Simulation summary

We ran harmonic transition-state theory on optB88-vdW//rev-vdW-DF2 on HCOOH* + I* → HCOO* + HI* on Mo(110) predosed to 5.3 I per nm² (surface cell area 1.12 nm²) (remark: the same calculation in rev-vdW-DF2 missed its lab check on clean surfaces' barriers; the layer rearranges into a higher form than its reference, and a lower one may exist) and found that its log10 of the forward reaction rate per site in s⁻¹ at unit coverages and 200 °C is 1.7, its log10 of the forward reaction rate per site in s⁻¹ at unit coverages and 300 °C is 4.0, its log10 of the forward reaction rate per site in s⁻¹ at unit coverages and 400 °C is 5.5 and its log10 k$_b$ (s⁻¹ per site, unit coverages) at 300 °C is 7.0.